Calculated properties

Q: What does PET-OMat-S (machine-learned potential) give for hexagonal Co12Mo2WTi in P-6m2 (remark: without LO-TO splitting)?
A: The highest zone-center phonon is 292 cm-1.

Task: estimate the DFT-r2SCAN result for In3AlAs2Sb2 in Pmm2 (remark: without LO-TO splitting).
Answer: highest zone-center phonon 325 cm-1